DFT results

At the HSE06 on r²SCAN geometries level, a Ga atom (bonded to 4 O; 3.33 Å from the defect) at interstitial H (charge +1; as a hydroxyl; nearest metals Ga at 2.4 Å, Zn at 2.4 Å, In at 3.1 Å, Ga at 3.3 Å and Ga at 3.3 Å) in amorphous InGaZnO4 of low density (5.24 g/cm³) (remark: such values missed their lab check; a learned potential made the glass) shows a ⁷¹Ga quadrupole coupling constant (C_Q) of 25.0 MHz.